{"formula": "hydroxylated wurtzite ZnO(0001) (5.6 bridging OH/nm²)", "case": "surface Zn atom (bonded to 4 O, and to O of the adsorbate; 1.1 Å below the adsorbate-free surface's top heavy atom; one of 2 alike) beside the adsorbed product of the step OH* + MeOH → OMe* + H2O, adsorbate coverage of 0.92 per nm²", "xc": "r²SCAN ΔSCF on r²SCAN+rVV10 geometries", "remark": "the slab has an unscreened polarization field; the product may have lower forms", "final-state (screening) part of the Zn 2p3/2 shift (relative to the substrate's own line) [eV]": 0.32}